First-principles data

1. In2Ga2TeSe5 [No. 8]: r²SCAN+D3(BJ) V/N 26.8 Å³/atom
2. LiAsN2 [No. 122]: HSE06 hybrid DFT effective mass of electrons 0.42 m₀